Calculated properties

| Crystal | Symmetry | Case | Method | Remark | Result |
|---|---|---|---|---|---|
| monoclinic NiCoGeSi | P2₁, #4 | (100) surface, 13.7 Å thick layer | DFT (PBE) | - | density of states within about 0.2 eV of the Fermi level 0.550 states/eV per atom |
| Zr4N4Cl3Br | - | neutral Cl vacancy (site 1 of 2) in a sheet, 36-atom cell | DFT (PBEsol) | doubtful: the moment doesn't fit the electron count, so bands are partly filled on this k-mesh | net spin moment of the cell 0.778 μB; largest spin moment on one atom 0.048 μB |
| Cd2SSe | R-3m | (11-20) surface, 5.9 Å film | r2SCAN meta-GGA | doubtful: it includes the strain energy of another functional's geometry | surface energy 0.8 J/m² |
| tetragonal Ni₂BaP₄ | I4/mmm, #139 | Ca dopant on a Ba site, 1-in-4 replacement | DFT (PBEsol) | - | substitution energy 0.6 eV |